ωB97M-V/SMD//B3LYP-D4 predicts that TS3 for Ga–Sb cleavage by H3PO4 in the GaSb cluster model GaCl2(H2O)-SbH2 in aqueous solution (3 further explicit waters, etchant at 1 mol/L, a path on which the metal first binds the new group; at this point: Ga-O forms and Ga-Sb breaks) has a Ga-Sb Wiberg bond order (bond to the leaving group) of 0.72, an IAO-derived charge of the gallium center of 0.78 e, a charge of the departing Sb atom in the intrinsic atomic orbital basis of 0.70 e and a Wiberg bond index of the forming Ga–O bond of 0.09.